First-principles data

Task: estimate the DFT-r2SCAN result for Pt on Si's site next to Sn on Si's site in diamond cubic Si (space group Fd-3m) (net spin 0 μB at charge +2 and 1 μB at charge +1) (remark: one charge would lose its carrier to a band; such values missed their lab check).
Answer: emission width at 0 K (electron capture at charge +2) 0.05 eV

Q: What does HISS give for the point defect Se_N in β-silicon nitride (on the N site with 3 Si neighbours at a mean 1.73 Å, net spin 1 μB at charge 0 and 0 μB at charge -1) (remark: one charge is never the lowest (negative U); such values missed their lab check)?
A: The emission width at 0 K (electron capture at charge 0) is 0.67 eV and the emission width at 0 K (hole capture at charge -1) is 0.64 eV.

Task: estimate the HISS result for the (F_O–Va_O) defect complex in monoclinic hafnium oxide (on the O site with 4 Hf neighbours at a mean 2.20 Å and the O site with 3 Hf neighbours at a mean 2.08 Å, net spin 0 μB at charge -1 and 1 μB at charge -2) (remark: a lower electronic state was found; the host also self-traps holes; such values missed their lab check).
Answer: emission width at 0 K (hole capture at charge -2) 0.47 eV

Q: What does DFT-HSE06 give for a vanadium atom occupying a silicon lattice site in 4H-silicon carbide (on the quasi-cubic site of Si, net spin 0 μB at charge +1 and 1 μB at charge 0) (remark: such values missed their lab check)?
A: The emission width at 0 K (electron capture at charge +1) is 0.43 eV and the emission width at 0 K (hole capture at charge 0) is 0.42 eV.

Task: estimate the DFT-HSE06 result for the point defect P_O in low quartz (silica) (net spin 1 μB at charge 0 and 0 μB at charge -1) (remark: such values missed their lab check).
Answer: emission width at 0 K (electron capture at charge 0) 0.61 eV and emission width at 0 K (hole capture at charge -1) 0.62 eV

Q: What does HISS give for the point defect Ru_Ga in alpha-gallium nitride (net spin 1 μB at charge +2 and 0 μB at charge +1) (remark: such values missed their lab check)?
A: The emission width at 0 K (electron capture at charge +2) is 0.44 eV.